Computed values

The (Hf_Ge–Si_Ge) defect complex in α-quartz GeO2 in P3_121, no. 152 (charge +1, spin 1/2, about C1 symmetry, nucleus: Ge with 4 O at 1.73 to 1.76 Å, 3.48 Å from the atom with the most spin) was studied in PBEsol on HSE06 geometries (remark: HSE06, which gave the structure, may spread the hole too far), where its CQ(⁷³Ge) equals -22.6 MHz and its local spin population from Voronoi analysis equals -0.001 electrons.
Within DD-PBE0 on HSE06 geometries, the (Ge_Y–Va_O) defect complex in C-type Y2O3 (charge -2, spin 1/2, on the Y site with 6 O at a mean 2.28 Å, about C1 symmetry, nucleus: Ge with 1 O at 1.93 Å and 1 Y at 2.94 Å, part of the defect and with the most spin) is found to have a CQ(⁷³Ge) of 106 MHz and a local spin population from Voronoi analysis of 0.623 electrons.